DFT results

- moschelite (mercurous iodide): GLLB-SC hole conductivity effective mass (directional harmonic mean) 0.614 mₑ
- Cs1 Li1 N2 Sn1 (P-4m2): PBEsol+D3(BJ) hole conductivity effective mass (directional harmonic mean) 1.448 mₑ
- Br2 Cs1 Tl1 (P-3m1): DFT (PBE) hole conductivity effective mass (directional harmonic mean) 1.657 mₑ, shear modulus (VRH average) 5.39 GPa, Young's modulus E in the Hill approximation 14.20 GPa, c11 17.65 GPa, c12 10.13 GPa
- Cd1 F6 Li2 Zn1 (R3), (11-20) biaxial strain, ε = -1.5%: DFT (PBE) (remark: doubtful) hole conductivity effective mass (directional harmonic mean) 4.198 mₑ